Computed values

According to MACE-MPA-0 (machine-learned potential), Ru2NbHf3 (I-4m2) has a formation enthalpy of -0.40 eV/atom.

At the GGA-PBEsol level, Sn2AlNaO6 (R3) shows a formation enthalpy of -2.04 eV/atom.

At the mBEEF level, BaPdGeSi2 (I4mm) shows a formation enthalpy of -0.49 eV/atom.

At the SCAN level, NbTiZrN3 (P312) shows a formation enthalpy of -1.45 eV/atom.

At the MACE-MPA-0 (machine-learned potential) level, Al4W3VNb4 (P2/m) shows a formation enthalpy of -0.15 eV/atom.

According to LAK, Hf3Fe2MnSb6 (P-31m) (remark: doubtful: it includes the strain energy of another functional's geometry) has a formation enthalpy of 0.08 eV/atom.

According to r²SCAN, MgNiP (P4/nmm) has a formation enthalpy of -0.65 eV/atom.

At the r²SCAN level, Hg2CdTe3 (I-4m2) shows a formation enthalpy of -0.32 eV/atom.

At the HSE06+D3(BJ) level, InBi2SbTe6 (Cm) (remark: doubtful: it includes the strain energy of another functional's geometry) shows a formation enthalpy of -0.22 eV/atom.

At the DFT-LDA level, HfZnN2 (I-42d) (remark: doubtful: it includes the strain energy of another functional's geometry) shows a formation enthalpy of -1.22 eV/atom.

At the GGA-PBEsol level, TiTa2B6 (P6/mmm) shows a formation enthalpy of -0.89 eV/atom.

According to GGA-PBEsol, Nb2SrCaBa2O9 (P-3m1) has a formation enthalpy of -2.92 eV/atom.

According to MACE-MPA-0 (machine-learned potential), VTaW2C4 (R-3m) has a formation enthalpy of -0.19 eV/atom.

At the r²SCAN level, AlCa3O (Pm-3m) shows a formation enthalpy of -1.40 eV/atom.

According to optB86b-vdW, ScIr2AuB2 (Cmmm) (remark: doubtful: it includes the strain energy of another functional's geometry) has a formation enthalpy of -0.31 eV/atom.

At the r²SCAN level, CdSrF4 (Cmc21) shows a formation enthalpy of -3.28 eV/atom.

At the LAK level, CuAt (F-43m) shows a formation enthalpy of -0.35 eV/atom.

At the PET-MAD-S 1.6 (machine-learned potential) level, TaVWSi6 (Fmm2) shows a formation enthalpy of -0.35 eV/atom.

At the r2SCAN+D3(BJ)-ATM level, VSi5C6 (P3m1) shows a formation enthalpy of -0.26 eV/atom.

At the rVV10 level, OsOI2 (Immm) shows a formation enthalpy of -0.64 eV/atom.

At the r2SCAN+D3(BJ) level, ordered Cs0.5Rb0.5I0.5Br0.5 (Imm2) (remark: doubtful: it includes the strain energy of another functional's geometry) shows a formation enthalpy of -2.02 eV/atom.

At the GGA-PBEsol level, BeHgMg2S4 (R3m) shows a formation enthalpy of -0.94 eV/atom.

At the HSE level, ordered HfTa0.5Nb0.5C2 (P2/m) shows a formation enthalpy of -0.92 eV/atom.

According to GGA-PBEsol, KGaS3 (Cmc21) has a formation enthalpy of -0.43 eV/atom.